Computed values

CH₃CH₂OH adsorbed on CO-precovered Ir(111) with 7.8 CO per nm², 1.03 nm² cell / rev-vdW-DF2 (remark: the layer rearranges into a higher form than its reference, and a lower one may exist) / shortest O–Ir bond length between adsorbate and surface: 2.27 Å / d_max(C-H) within the adsorbate: 1.11 Å / d_C–C of the adsorbed species: 1.51 Å / C-O bond length of the adsorbed species: 1.46 Å / O-H bond length of the adsorbed species: 0.98 Å